Simulation summary

With r2SCAN, we obtain for VMnGe (space group P-62m) a formation energy from the elements of -0.28 eV per atom.
Calculations on Mg2PtCu3 (space group No. 166) with r2SCAN yield a formation energy from the elements of -0.38 eV per atom.
With r2SCAN, we obtain for Hf2CuAs3 (space group No. 115) a D(E_F) of 0.32 per eV per atom.
With r2SCAN, we obtain for Sc2AgIn (space group No. 123) a Sc 3d electron count per atom (filled states) of 1.8, a DOS-weighted average of E − E_F over occupied Sc 3d states of -1.73 eV, an Ag 4d electron count per atom (filled states) of 9.7, a DOS-weighted average of E − E_F over occupied Ag 4d states of -5.37 eV, an In 5s electron count per atom (filled states) of 1.2 and a DOS-weighted average of E − E_F over occupied In 5s states of -5.94 eV.
Calculations on Rb2NpPu2Se6 (space group No. 12) with r2SCAN+rVV10 yield a magnetic polarization J of 0.41 T.
With r2SCAN+U+rVV10, we obtain for K3VCl7 (space group No. 8) an average volume per atom of 27.9 A^3/atom.
Calculations on SrCuCrSe3 (space group No. 11) with r2SCAN yield a paramagnetic Curie temperature θ_p of 201 K.
Calculations on YRhCu (space group No. 187) with r2SCAN yield a R(450 nm) of 58 %, a R(550 nm) of 55 %, a R(633 nm) of 55 % and a R(650 nm) of 55 %.
With r2SCAN, we obtain for Mg8Ga2Sn (space group No. 12) a modulus of elasticity in shear of 20.3 GPa, a Young's modulus (Y) of 52.9 GPa, a Poisson ratio (ν) of 0.30, a mass density of 3.21 g/cm3, a bulk modulus −V(∂P/∂V) of 43.3 GPa and a universal anisotropy of 0.95.
With r2SCAN, we obtain for Sr2ErReO6 (space group No. 225) an average Bader charge of Sr of 1.64 e, an average Bader charge of Er of 2.13 e, an average Bader charge of Re of 2.60 e and an average Bader charge of O of -1.34 e.
Calculations on MgRh3(SO4)6 (space group R3) with r2SCAN yield a modulus of elasticity in shear of 39.1 GPa, a Young's modulus (Y) of 97.5 GPa, a Poisson ratio (ν) of 0.25, a mass density of 3.56 g/cm3, a bulk modulus −V(∂P/∂V) of 63.9 GPa and a universal anisotropy of 0.49.
With r2SCAN, we obtain for Ni5Al3 (space group No. 55) a first-neighbor distance r(Ni–Al) of 2.38 Å.